Simulation summary

Compound; System; Theory; d_avg(Mn–C) [Å]; Smallest intermolecular O–H separation [Å]; Minimum intermolecular H–H distance [Å]; Smallest intermolecular C–H separation [Å]
solid Mn(C13H19)(CO)2 (C13H19 has SMILES C=CCCc1c(C)c(C)c(C)[c-]1C); molecular crystal, space group P21/c, Z = 4 in the primitive cell, hypothetical structure based on the Re analogue; rev-vdW-DF2; 2.062; 2.39; 2.12; 2.77